r2SCAN+SOC predicts that hole-type charge carriers in alpha-stannous selenide (remark: The undoped crystal's own electrons and holes change the coefficient by 10 μV/K or more up to 10¹⁸ per cm³ at 900 K, and the second set's often at heavier doping and lower temperature too. Those values hang on the gap, and on giving electrons and holes the same relaxation time. r2SCAN usually makes a gap too narrow. HSE06 gives these bands a gap of 1.01 eV) has a thermoelectric power at 600 K and a carrier density of 1e+18 cm⁻³ of 595 μV/K, a thermoelectric power at 600 K and a carrier density of 1e+19 cm⁻³ of 399 μV/K, a thermoelectric power at 600 K and a carrier density of 1e+20 cm⁻³ of 212 μV/K and a thermoelectric power at 600 K and a carrier density of 1e+21 cm⁻³ of 66 μV/K.

HSE06+SOC gives hole-type charge carriers in ScKO2 (space group R-3m, rhombohedral) a thermoelectric power at 600 K and a carrier density of 1e+18 cm⁻³ of 787 μV/K, a thermoelectric power at 600 K and a carrier density of 1e+19 cm⁻³ of 589 μV/K, a thermoelectric power at 600 K and a carrier density of 1e+20 cm⁻³ of 393 μV/K and a thermoelectric power at 600 K and a carrier density of 1e+21 cm⁻³ of 212 μV/K.

DFT (r2SCAN) predicts that AgMgS2O8 (space group P21/c, monoclinic) has an energy above the ground-state hull of 0.0 meV/atom, a cohesive energy per atom of 4.35 eV/atom and a density of 3.59 g/cc.

r2SCAN+rVV10 predicts that Mg2Ba2P3 (space group C2/m, monoclinic) (T = 300 K) has a lattice thermal conductivity along the a axis within a single 100 nm grain of 1.6 W/mK, a lattice thermal conductivity along the b axis within a single 100 nm grain of 2.9 W/mK and a c-axis lattice thermal conductivity of a single 100 nm grain of 1.5 W/mK.